Relaxed structures from a DFT study of a recoiling Te atom in Sb2Te3; tetradymite structure, bonded to 6 Sb, 140-atom cell at 0 K, at r2SCAN+rVV10's lattice, 37° from pointing at a bonded neighbour, on a line that passes 1.6 Å from the Te atom 4.0 Å ahead

They can include metastable forms, forms that only their symmetry keeps from distorting, and reference structures, such as a clean host or a free molecule. Many lattices were held, and may come from another functional. Learned potentials proposed many of the starting structures, and made any amorphous part.

A supercell after a recoil (56 Sb and 84 Te atoms), relaxed in r2SCAN:
140
Lattice="-10.7144 -8.6604 -10.3616 -6.4286 13.6091 -10.3616 8.5715 -12.3719 -10.3616" pbc="T T T"
Te -6.326 -6.293 -27.4
Te -4.388 -14.863 -24.463
Te -8.492 -7.571 -24.453
Te -6.338 -3.83 -24.455
Te -6.3 -11.272 -24.42
Te -4.192 -7.549 -24.448
Te -10.636 -3.83 -24.45
Te -12.79 -0.101 -24.44
Sb -6.319 -8.8 -22.77
Sb -2.042 -8.751 -22.755
Sb -8.477 -5.08 -22.775
Sb -6.342 -1.337 -22.778
Sb -2.043 -1.345 -22.788
Sb -4.152 -12.504 -22.665
Sb -4.194 -5.067 -22.712
Sb -10.646 -1.334 -22.737
Te -4.12 -17.418 -20.768
Te -6.324 -13.764 -20.779
Te -4.183 -10.015 -20.754
Te -10.616 -6.32 -20.777
Te -6.339 -6.32 -20.785
Te -2.054 -6.304 -20.764
Te -12.791 -2.562 -20.767
Te -8.477 -2.581 -20.81
Te -4.188 -2.575 -20.792
Te 0.064 -2.571 -20.793
Te -10.619 1.132 -20.775
Te -6.327 1.127 -20.773
Te -2.049 1.112 -20.761
Te -14.926 1.15 -20.752
Te -2.03 -13.746 -20.706
Te -8.478 -10.043 -20.747
Te -17.028 4.84 -20.74
Sb -2.047 -11.359 -18.854
Sb -8.482 -7.689 -18.888
Sb -10.668 -3.788 -18.92
Sb -6.302 -3.801 -18.925
Sb -8.48 -0.069 -18.856
Sb -1.943 -18.624 -18.808
Sb -4.18 -14.955 -18.771
Sb -6.338 -11.297 -18.789
Sb -4.172 -7.586 -18.783
Sb -2.024 -3.775 -18.826
Sb 2.228 -3.775 -18.793
Sb -12.822 -0.051 -18.845
Sb -4.166 -0.036 -18.777
Sb -1.899 3.627 -18.847
Sb 0.098 -14.954 -18.703
Sb 0.094 -0.059 -18.729
Sb -14.904 3.64 -18.735
Sb -10.612 3.648 -18.693
Sb -6.3 3.595 -18.669
Sb 0.079 -7.484 -18.612
Te -8.479 -5.075 -17.175
Te -10.618 -1.334 -17.152
Te -4.18 -12.509 -17.083
Te 0.104 -12.48 -17.069
Te -6.329 -8.866 -17.128
Te -2.06 -8.753 -17.051
Te -4.188 -5.046 -17.133
Te 0.087 -4.99 -17.05
Te -6.351 -1.349 -17.141
Te -2.026 -1.334 -17.109
Te 2.246 -1.34 -17.053
Te -8.465 2.331 -17.054
Te 0.074 2.346 -17.058
Te -12.751 2.362 -17.058
Te -4.162 2.357 -17.067
Te -6.313 6.054 -17.058
Te -2.052 -16.202 -17.041
Te 2.232 -8.738 -17.034
Te -10.578 6.057 -17.042
Sb -10.517 -3.807 -14.967
Sb -6.408 -3.81 -14.953
Te -2.066 -13.719 -14.095
Te 2.232 -13.713 -14.121
Te -4.184 -9.999 -14.054
Te 0.097 -10.019 -14.096
Te 4.389 -10.014 -14.066
Te -10.616 -6.58 -14.124
Te -6.313 -6.585 -14.13
Te -2.062 -6.295 -14.052
Te 2.249 -6.333 -14.063
Te 0.078 -2.621 -14.052
Te -3.994 -2.449 -14.075
Te -8.471 4.853 -14.078
Te -4.189 4.856 -14.08
Te -10.631 8.543 -14.081
Te -6.354 8.566 -14.069
Te -8.478 -9.963 -14.011
Te -10.579 1.107 -14.037
Te -6.341 1.129 -14.02
Te -2.087 1.112 -14.028
Te -8.464 -2.892 -13.197
Sb -2.037 -11.26 -12.388
Sb 2.24 -11.252 -12.403
Sb -6.332 -11.242 -12.394
Sb 2.243 -3.909 -12.42
Sb 0.079 -0.144 -12.39
Sb -2.046 3.599 -12.39
Sb -6.33 3.65 -12.386
Sb -8.501 7.346 -12.355
Sb -4.229 7.324 -12.37
Sb -6.35 11.058 -12.4
Sb 6.503 -11.2 -12.311
Sb 0.104 -7.56 -12.349
Sb 4.378 -7.597 -12.27
Sb -4.123 -7.544 -12.277
Sb -2.048 -3.911 -12.302
Sb -4.231 -0.076 -12.258
Sb -8.437 -7.49 -12.21
Sb -8.461 0.082 -12.213
Te -6.32 -8.772 -10.36
Te -2.031 -8.8 -10.401
Te 2.232 -8.805 -10.406
Te -4.24 -5.05 -10.378
Te 0.111 -5.114 -10.432
Te -2.056 -1.363 -10.373
Te -8.475 2.413 -10.382
Te -4.193 2.388 -10.368
Te -6.359 6.09 -10.389
Te -8.464 -5.069 -10.252
Te -6.339 -1.376 -10.327
Sb -2.164 -6.28 -8.481
Sb -6.421 -6.245 -8.456
Sb -6.317 1.013 -8.484
Sb -2.048 1.074 -8.464
Sb 2.233 -6.357 -8.366
Sb 0.073 -2.652 -8.43
Sb -4.201 -2.604 -8.399
Sb -4.291 4.878 -8.392
Te 0.104 -0.212 -6.781
Te -2.055 3.61 -6.78
Te -4.232 7.382 -6.75
Te 4.412 -7.564 -6.716
Te -2.054 -3.863 -6.716
Te 2.237 -3.855 -6.712
Te -6.324 -3.831 -6.674
Te -4.176 -0.127 -6.723
Te -2.054 -1.326 -3.718
